Within LDA, the (11-20) surface of UPt (space group R-3m) (8.5 Å film) (remark: doubtful) is found to have a surface energy σ of 2.02 J/m².
The (100) surface plane of Mn3Ni (space group I4/mmm) (t_film = 5.2 Å) was studied in PBEsol (remark: doubtful), where its workfunction equals 4.55 eV.
Within r²SCAN+SOC, a Cd dopant on a Bi site (8-fold site) in CaRhBi2 (space group P4/nmm) (site fraction 1/16) is found to have an electronic density of states near the Fermi level (within about 0.4 eV) of 0.605 states/eV per atom.
Within r²SCAN, H substituting for O (3-fold site) in BaMnS2O8 (space group R-3) (1 in 32) is found to have a total spin magnetic moment of the cell of 19 μB and a maximum local spin moment of 4.451 μB.
Within AM05, a Ta dopant on a vanadium site in Mg2VRh5B2 (space group P4/mbm) (site fraction 1/4) (remark: doubtful: it includes the strain energy of another functional's geometry) is found to have a substitution energy E_sub of -0.23 eV.
A neutral vacancy on the B sublattice (site 2 of 2) in ScV3B8 (space group P6/mmm) (48-atom cell, μi = μi(pure element)) was studied in HSE06 (remark: doubtful: it includes the strain energy of another functional's geometry), where its defect formation energy equals 1.08 eV.
Within PBEsol, a P dopant on a C site in LaPt2B2C (space group I4/mmm) (site fraction 1/5) is found to have an electronic density of states near the Fermi level (within about 0.4 eV) of 0.383 states/eV per atom.
PtPdSi4 (space group R-3m) was studied in r²SCAN, where its volume equals 16.0 Å³ per atom.
BaSrPdAl (space group R3m) was studied in PBEsol, where its electronic density of states near the Fermi level (within about 0.2 eV) equals 0.945 states/eV per atom, its Fermi velocity averaged over the Fermi surface equals 3.206 10⁵ m/s, its arithmetic mean of the Voigt and Reuss shear moduli equals 4.08 GPa, its Young's modulus (Voigt–Reuss–Hill average) equals 11.48 GPa, its c11 equals 35.97 GPa and its c12 equals 31.41 GPa.
The (10-11) surface plane of Ba2SeH2 (space group P-3m1) (t_film = 17.3 Å) was studied in LDA, where its computed VBM–CBM gap equals 1.93 eV.
A (10-11) slab of Ti4Mo3 (slab thickness ca. 11 Å, Miller indices {433} in the underlying cubic lattice, Hf substitution at the outermost Ti positions) was studied in LDA, where its workfunction equals 2.84 eV.
The (11-20) surface plane of CuAlSe2 (space group R3m) (t_film = 5.9 Å) was studied in r²SCAN, where its computed minimum direct energy gap equals 0.287 eV. Experimentally, bulk CuAlSe2 (chalcopyrite, I-42d) has a band gap of 2.67 eV (298 K).
Within revTPSS, Sc4CS3 (space group Cmmm) (remark: doubtful: it includes the strain energy of another functional's geometry) is found to have a formation energy from the elements of -1.76 eV/atom.
Sn3Si4C3 (space group P1) was studied in HSE06, where its electronic density of states near the Fermi level (within about 0.4 eV) equals 0.151 states/eV per atom.
BaLa2Zn3 (space group P4/mmm) was studied in PBEsol, where its volume equals 27.1 Å³ per atom.
Within optPBE-vdW, the (110) surface plane of ScAu2Zn (space group Fm-3m) (t_film = 6.9 Å) is found to have a computed VBM–CBM gap of 0.00 eV.
Within LDA, the (010) surface plane of CaO2 (space group C2/c) (t_film = 5.3 Å) is found to have an electron affinity (EA) of 1.71 eV.
Within MS0, a neutral Sr vacancy in Sr2CuF6 (space group Cmce) (36-atom cell) (remark: doubtful) is found to have a total spin magnetic moment of the cell of 2 μB.
Neutral H in an interstitial position in TiGeO4 (space group Cm) (36-atom cell, μi = μi(pure element)) was studied in PBEsol, where its defect formation energy equals -0.04 eV.
Within AM05, MgZnSnO4 (space group Imma) (remark: doubtful) is found to have a direction-averaged hole mass mh (harmonic mean) of 1.583 m0.
Within r²SCAN, Sn substituting for Si in Sr3SiO (space group Imma) (1 in 8) is found to have a unit-cell parameter a of 7.129 Å, a b-axis length of 10.10 Å, a unit-cell edge length c of 7.169 Å, an average bond length at the dopant site (12 nearest neighbors) of 3.619 Å and a per-atom volume change ΔV/V0 of 0.852 %.
Ta3Ir5 (space group Pbam) was studied in LDA, where its electronic density of states near the Fermi level (within about 0.4 eV) equals 0.685 states/eV per atom.
The (100) surface plane of BaCuSi (space group P4/nmm) (t_film = 6.2 Å) was studied in r²SCAN+SOC (remark: doubtful), where its workfunction equals 2.16 eV.
Within HSE06, VO2 (space group Pbca) (remark: doubtful: it includes the strain energy of another functional's geometry) is found to have a formation energy from the elements of -2.59 eV/atom. When VO2 (alpha, monoclinic, P21/c) is measured, the formation enthalpy is -717.6 kJ/mol (298 K).